Computed values

* Tm2Mo3Si4 (space group P21/c), (100) surface, ending in Si over Tm: DFT (r2SCAN) outward relaxation of surface Si atoms relative to the slab center -0.02 angstrom
* AgPSe (space group Pnma), (100) surface plane, terminated by Se over Ag: DFT (r2SCAN) specific surface energy 0.2 J m-2
* MgNiSnO4 (space group Imma), (101) surface plane, terminated by a half layer of Ni over Mg, from the bulk band edges: hybrid DFT (HSE06) E_vac − E_CBM 1.8 eV
* BiS2 (space group P21), (101) surface, ending in S over Bi: r2SCAN+rVV10 half the trace of the surface stress tensor (tensile positive) -0.1 N/m
* Sr2WO5 (space group Pnma), (101) surface, ending in 2 O over Sr, from the bulk band edges: DFT (r2SCAN) E_vac − E_CBM 2.1 eV
* SrAs2O4 (space group C2), (60-1) surface plane, terminated by As (out of SrAsO) over O, AsO, O, SrAsO, O, AsO, O, SrO (out of SrAsO) and SrAsO, from the bulk band edges: hybrid DFT (HSE06) VBM depth below vacuum 6.8 eV
* perovskite YCrO3, (121) surface plane, terminated by O over 3 O: r2SCAN+U specific surface energy 1.7 J m-2
* Gd11Y5O24 (space group C2), neutral vacant oxygen site, O-rich chemical potential, lattice site 4c, frac. coords. [0.1, 0.35, 0.99]: DFT (r2SCAN) E_f (unrelaxed) 6.99 eV, change in total magnetization 0.0 Bohr magnetons
* PtN2S2 (space group C2/m), vacant sulfur site: DD-RSH-CAM (2+/+) thermodynamic transition level above the valence band edge 0.19 eV, (2+/+) thermodynamic transition level below the conduction band edge 2.90 eV, (+/0) thermodynamic transition level above the valence band edge 1.01 eV, (+/0) thermodynamic transition level below the conduction band edge 2.08 eV, (0/-) thermodynamic transition level above the valence band edge 1.88 eV, (0/-) thermodynamic transition level below the conduction band edge 1.21 eV
* HfSiO4 (space group I41/amd), magnesium interstitial, optimal growth conditions for forming the defect: r2SCAN with HSE06 band edges (remark: further charges may be stable) formation energy in the +2 charge state with the Fermi level at the valence band maximum -5.29 eV
* Sr6NiIr (space group C2/m): r2SCAN+rVV10 local magnetic moment on Ni 0.11 Bohr magnetons
* Ca4In2N (space group I41/amd), (103) surface plane, terminated by Ca2In over Ca2InN: DFT (r2SCAN) outward relaxation of surface In atoms relative to the slab center -0.20 angstrom, outward relaxation of surface Ca atoms relative to the slab center -0.16 angstrom
* Ba4TiSb4 (space group P42/nmc), samarium-for-barium substitution: hybrid DFT (HSE06) (remark: 4f levels left out) (+/0) thermodynamic transition level above the valence band edge 0.82 eV, (+/0) thermodynamic transition level below the conduction band edge 0.27 eV
* PdGeS3 (space group C2/m), chromium-for-palladium substitution: r2SCAN+rVV10 with HSE06 band edges (remark: further charges may be stable) number of singly occupied orbitals in the +1 charge state 3, number of singly occupied orbitals in the 0 charge state 4
* Sc2TeS2 (space group Immm), (001) surface plane, terminated by a half layer of Te over Sc: r2SCAN+rVV10 outward relaxation of surface Te atoms relative to the slab center -0.10 angstrom
* Zn3Mo2O9 (space group P21/m), Zn vacancy, site 2e at 0.1 0.25 0.76: hybrid DFT (HSE06) (2+/+) thermodynamic transition level above the valence band edge 0.16 eV, (2+/+) thermodynamic transition level below the conduction band edge 4.34 eV, (-/2-) thermodynamic transition level above the valence band edge 1.42 eV, (-/2-) thermodynamic transition level below the conduction band edge 3.07 eV